fluorinated anatase TiO2(101) surface bearing 10.3 F per nm², reaction TiCl2* + 2 F* → Ti vacancy + TiF2Cl2(g) at a top Ti atom (originally bonded to 4 O and 2 F), A = 1.16 nm² per surface cell by HSE06-D3(BJ)//r²SCAN+rVV10 (remark: not checked against measurements; a state may be metastable) → etch product desorption energy 3.68 eV
am-Al2O3 with 7.2 F per nm² of surface, reaction Al(NH3)2* + 3 F* → Al vacancy + AlF3(NH3)2(g) at a top Al atom (originally bonded to 2 O and 2 F), A = 1.11 nm² per surface cell by ωB97M-V//r²SCAN+rVV10 (remark: not checked against measurements; a state may be metastable; one patch of a glass that a learned potential made; the surface is metastable, as it has a lower form) → etch product desorption energy 2.92 eV
NiCl2 (10-14), reaction Ni(PEt3)2* + 2 Cl* → Ni vacancy + NiCl2(PEt3)2(g) at a top Ni atom (originally bonded to 5 Cl), A = 1.44 nm² per surface cell by rev-vdW-DF2//r²SCAN+rVV10 (remark: not checked against measurements; another spin state is close in energy; its electronic state is in doubt) → etch product desorption energy 1.83 eV
chlorinated m-HfO2(-111) with 9.2 Cl/nm², reaction Hf(py)* + 4 Cl* → Hf vacancy + HfCl4(py)(g) (py = pyridine) at a top Hf atom (originally bonded to 4 O and 3 Cl), A = 1.31 nm² per surface cell by rev-vdW-DF2//r²SCAN+rVV10 (remark: not checked against measurements; includes the strain of a crowded layer; may include a rearrangement of the surface) → etch product desorption energy 1.81 eV